Simulation summary

Formula  Space group  Case  Method  Remark  Result
non-crystalline In–Ga–Zn oxide with [In]:[Ga]:[Zn] = 3:1:1  -  In atom (neighbours O at 2.13, 2.14, 2.17 and 2.38 Å; nearest metal Zn at 3.06 Å; 2.32 Å from the defect) with the most spin in its sphere at an O vacancy holding one H (charge 0; as H on metal; the missing O was bonded to 2 In and 2 Zn; nearest metals Zn at 1.9 Å, In at 2.3 Å, In at 2.3 Å, Zn at 2.5 Å and Zn at 3.1 Å)  r2SCAN  a learned potential made the glass; it may ionize in a larger cell; this form is never the stable one in HSE06  s-projected atomic spin population (PAW sphere) 0.142 electrons; p component of the local spin magnetization in the PAW sphere 0.072 electrons; on-site d spin population (PAW sphere) 0.003 electrons
reaction Ni(dmap)2* → Ni(CH3N(CH3)CH2C(CH3)O)(dmap)* + H* on Ni/Si-terminated NiSi(111) precovered with 2.6 N(CH3)2 per nm²  -  1.54 nm² cell, dmap: 1-dimethylamino-2-propoxide  RPBE//rev-vdW-DF2  the layer rearranges into a higher form than its reference, and a lower one may exist; a lower path, on which other bonds change too, may exist; the reactant is unbound in this method, so this means little  forward activation barrier from the adsorbed reactant 2.47 eV
zinc-blende indium phosphide  -  complex formed by a phosphorus-on-indium antisite and a phosphorus-on-indium antisite, charge 0, C1 symmetry, local vibrational mode: the highest of 15 found about its light atoms  r2SCAN  further local modes may be missing  wave number within the harmonic approximation 436 cm⁻¹; harmonic mode frequency ω (64-site supercell, Brillouin zone sampled at one point) 434 cm⁻¹
Ru(10-10) (clean surface)  -  ordered monolayer of the amine C6H7N (R-NH2 → RNH2*, R = phenyl)  BEEF-vdW on rev-vdW-DF2 geometries  this kind of calculation missed its lab check; at one density or more, a ring has leant over, and binds through its carbons  optimal packing density in terms of energy per molecule, comparing 3.49 and 4.36 4.36 molecules/nm²
wurtzite AlN  P63mc  Li on Al's site next to interstitial H, charge -1, C3v symmetry, local vibrational mode: the 2nd highest of 2, mostly of atoms other than the defect's H and Li, in a phonon gap  RPBE at r²SCAN's lattice  its lab check passed, but had no case like this  wave number within the harmonic approximation 596 cm⁻¹
Sc-O bond breaking by HF(aq) plus H3O⁺(aq) in Sc2O3 modeled as a Sc(OH)F(H2O)-OSc(OH)2(H2O) cluster  -  explicit solvation by 3 further H2O, 1 mol/L etchant with its constituents already together, a pathway other than the lowest identified, initiated by coordination of the new group to the metal  PBE0-D3(BJ)/SMD//B3LYP-D4  this method missed its lab check; the metal has fewer neighbors than in many solids, so may react far more easily than its film; the metal may hold too few waters; ωB97M-V's barriers on metals are below measured ones; forms with a further bridge, which can be much lower, were left out  effective activation Gibbs energy at 25 °C (maximum rise above the lowest preceding minimum, reactants included) 46.8 kJ mol⁻¹
thermal ALD of Ir on Ir(211) from Ir(C2H4)2(acac), then O3  -  doses: 10 Pa for 2 s then 100 Pa for 10 s, with 5 s purges, acac: acetylacetonate  a mean-field microkinetic model on RPBE//rev-vdW-DF2 (worse than guessing on published processes)  this model missed its lab check; every site acts as a step edge in the model; the model has no sink for the precursor's carbon, so any that stays limits growth; crowding rests on a rough rule; etching, with solid C favoured; that may be false, as this functional puts deposition too far uphill; etching may be this functional's error  net GPC (Ir, 100 °C) -6.6e+06 atoms/nm²
hexagonal tantalum nitride (TaN)  No. 187  self-supporting film (orientation (10-10), thickness 3.05 nm), thickness: 24 atomic layers, surfaces: nonequivalent, top termination: Ta  r2SCAN  not checked against measurements  energy per atom relative to the bulk crystal at 0 K 0.134 eV/atom; (E − E_bulk)/A at 0 K (A the nominal surface area) 3.05 J/m^2
unsupported (111) nanosheet comprising 6 cationic layers of m-HfO2 (P21/c)  -  bare, 1 Si_Hf per 49 Å² cell, dopants in the second cation layer  one-shot HSE06 on r²SCAN+rVV10 orbitals and geometries  not checked against measurements; the k-mesh can miss a band edge  ionisation potential of the dopant-side surface 7.68 eV; IE (face away from the dopants) 7.71 eV; electron affinity χ on the dopant side 2.08 eV; E_vac − E_CBM at the far surface 2.10 eV; calculated E_gap (counting any surface states) 5.6 eV
bilayer of HfSSe (S-Hf-Se from the bottom) on GaSe sliding from AbbA BaC to AbbA CbA stacking  -  site letters run upward, cations lowercase and anions uppercase, layers constrained to equal in-plane lattice constants  LDA  not checked against measurements  peak interlayer shear stress (out of AbbA CbA stacking) 412 MPa
sinoite (disilicon dinitride oxide)  -  complex formed by a substitutional phosphorus impurity at the silicon site and a substitutional phosphorus impurity at the silicon site, charge 0, atom: P with 1 O at 1.61 Å and 2 N at 1.76 to 1.78 Å, part of the defect  r2SCAN  -  net Bader charge on P in the ground state 2.10 e
In vacancy near the In-terminated InP(001)/Al2O3 interface  -  1.2 Å into the InP from interface 1, the upper cation-terminated (001) face of InP against Al2O3, at a site bonded to 2 O + 2 P, Fermi level at the VBM of InP, against tetragonal In  HSE06  one site in one model; the defect moves or rebonds away from this site; a charge may be bound only by the small cell; a hybrid's energy for a metal is a doubtful reference; not checked against measurements  E_form(q = +3) 0.11 eV; E_form(q = +2) 0.82 eV
transition state of the gas-phase oxidative addition Cu(acac) + SiH2Cl2 → CuH(SiHCl2)(acac)  -  triplet path; acac: acetylacetonate  ωB97X-D3(BJ)  -  Si···H separation in the bond undergoing cleavage 1.52 Å; Si–H Mayer BO (bond being broken) 0.80; r(Cu–Si) for the bond being formed 2.48 Å; Mayer bond order of the forming Cu-Si bond 0.70; r(Cu–H) for the bond being formed 2.62 Å; Mayer bond order of the forming Cu-H bond 0.08
Al4Sb3As  P-43m  Pb on Al's site, an ordered alloy  DD-RSH-CAM  this method missed its lab check  q_max (stable charge states) 1 e; lowest stable charge state q -1 e
baddeleyite (zirconia)  -  complex formed by a substitutional silicon impurity at the zirconium site and a substitutional silicon impurity at the zirconium site, charge +1, spin 1/2, about C1 symmetry, nucleus: Si with 4 O at 1.64 to 1.66 Å, part of the defect, 2.89 Å from the atom with the most spin  r²SCAN on HSE06 geometries  the isotropic part lacks core polarization  isotropic part of the ²⁹Si hyperfine tensor 18.4 MHz; ²⁹Si anisotropic hyperfine parameter b (with A∥ = a + 2b) -0.54 MHz
the reaction SiH2Br2* → SiH2Br* + Br* on Mo(111)  -  -  optB88-vdW//rev-vdW-DF2  not checked against measurements  reaction energy with each species adsorbed separately -2.85 eV
the gas-phase protolysis Co(tmeda)Cl2 + (CH3)3CNH2 → Co((CH3)3CNH)(tmeda)Cl + HCl  -  tmeda: tetramethylethylenediamine  ωB97X-D3(BJ)  -  Co-N distance (new bond, first product) 1.87 Å; MBO of the newly formed Co–N bond in product 1 0.88; first product's Hirshfeld charge on cobalt 0.24 e; distance between the newly bonded H and Cl atoms in the second product 1.28 Å; Mayer bond order between the newly bonded H and Cl atoms in the second product 0.99
hydroxylated (101) face of α-cristobalite SiO2 with 4.9 OH nm⁻² present as single silanols  -  band of the skeletal bend at CH bonded to two C and Ru (mixed with the Ru-C stretch of C bonded to O and Ru; skeletal bend at Ru bonded to six C and O; the lower in wavenumber of 2 such; one mode per cell) at the reacting site after the step Ru(chd)(CO)3 → Ru(chd)(CO)2* + CO (chd = 1,3-cyclohexadiene), lateral cell size 1.6 nm²  r²SCAN+rVV10  not checked against measurements; the product may have lower forms  integrated IR absorption intensity per cell, polarised along the surface normal 0.3 km/mol
AuAl2  Fm-3m  Pd on Al's site  PBEsol on r²SCAN geometries  not checked against measurements  heat of solution of palladium (references: bulk Pd and bulk Al) 0.49 eV
monolayer GeSe in the SnS structure  -  at +1% biaxial strain, in a form that is relaxed from a start with the two planes slid opposite ways, and the metals close together between the chalcogens, on the polar form's lattice  LDA  not checked against measurements; the gap closes, so it's sensitive to the k-mesh  total-energy difference E − E(polar) 149.19 meV per 4-atom cell
bare Si(100)-p(2×2) with buckled dimers  -  reaction AlCl3 → AlCl2* + Cl* (dissociative adsorption), periodic cell with a 1.18 nm² cross section  r²SCAN+rVV10  the saddle may be that of another motion  change in outward dipole moment per cell from the initial surface to the transition state -0.26 e Å; q_Hirshfeld(reacting Al) at the TS 0.37 e; q_Hirshfeld(reacting Cl) at the TS -0.12 e
gas-phase dissociative ionization e⁻ + LaH(NMe2)2 → La(NMe2)2 + H⁺ + 2 e⁻  -  -  B2GP-PLYP-D3(BJ)//ωB97X-D3(BJ)  not checked against measurements  thermochemical threshold at 0 K 16.36 eV
zinc-blende GaAs  F-43m  Os on Ga's site, charge 0, spin 1/2, about C3v symmetry, nucleus: Ga with 4 As at 2.45 to 2.46 Å, 4.09 Å from the atom with the most spin, mean of 3 alike  PBEsol on HSE06 geometries  sensitive to the k-mesh; the isotropic part lacks core polarization  isotropic hyperfine parameter a(⁶⁹Ga) 256 MHz; dipolar hyperfine coupling T(⁶⁹Ga) (A∥ = A_iso + 2T) 6.39 MHz
diamond-cubic germanium  No. 227  complex formed by hydrogen in an interstitial position and a silicon substitutional, total magnetization (μB): 0 for q = +1, 1 for q = 0  DD-r²SCAN  one charge is never the lowest (negative U)  mass-weighted lattice relaxation ΔQ between the +1 and 0 charge states 1.07 amu^½ Å; largest atomic displacement between the +1 and 0 charge states 0.05 Å